First-principles data

HSE06 with spin-orbit coupling gives rhombohedral GaC3NH12 (R3m) a HSE06 spin splitting at the conduction band minimum of 0.000 meV, a HSE06 band-gap energy (SOC included) of 6.86 eV, a uniaxial share of the spin texture around the valence band maximum, calculated with HSE06 of 76 %, a HSE06 spin-splitting energy ΔE at the VBM of 0.000 meV, a linear spin-splitting coefficient at the valence band maximum (HSE06) of 0.0563 eV Å and a linear spin-splitting coefficient at the conduction band minimum (HSE06) of 0.01 eV Å.